Computed values

With HSE06, we obtain for AgGaClBr3 in P1 (remark: doubtful) an orientationally averaged effective hole mass (harmonic average) of 2.151 m0.